Computed values

We ran r2SCAN+rVV10 on Pca21-phase ZrO2 with Ta on 12.5% and vacancies on 3.12% of the cation sites, the vacancies compensating the dopant charge (stress-free, single Zr27Ta4O64 special quasirandom structure, lowest-barrier path found without constraints for polarization reversal in 32 formula units) and found that its transition-state volume per cation is 33.88 Å^3 and its calculated bandgap energy (at the transition state) is 4.28 eV. We ran r2SCAN+rVV10 on HfO2, tetragonal, S.G. P42/nmc, N on 3.12% of anion sites, compensating O vacancies on 1.56% of O sites (no applied stress or strain, modeled with a Hf32O61N2 cell) (remark: not checked against measurements; the tetragonal cell is distorted, and is tetragonal only on average; the atoms moved further after the cell was relaxed, which leaves some stress) and found that its tr(ε_∞)/3 is 4.84.